Mg2Au9Ag (P4/mmm), lead on the magnesium site, 1 out of 4 by DFT (PBEsol) -> density of states within about 0.4 eV of the Fermi level 0.320 states/eV per atom
scandium thiophosphate (P-1), 2D sheet, 1 monolayer by DFT-LDA -> calculated band gap 1.81 eV